{"formula": "F18 Os1 Ru2 Zn3", "sg": "P3", "xc": "SevenNet-0 (machine-learned potential)", "K_0 [GPa]": 19}
{"formula": "Ga4 Pt1 Y1", "sg": "Cmcm", "xc": "PET-MAD-S 1.6 (machine-learned potential)", "K_0 [GPa]": 91}